diamond cubic Si (space group Fd-3m), vanadium (V, which isn't a vacancy) on Si's site, charge 0, spin 1/2, about D2d symmetry, nucleus: Si with 4 Si at 2.36 Å, 5.94 Å from the atom with the most spin, mean of 4 alike; PBEsol on HSE06 geometries (remark: the ground state is unsure; not a gapped ground state in this method; sensitive to the k-mesh); local spin population from Voronoi analysis -0.005 electrons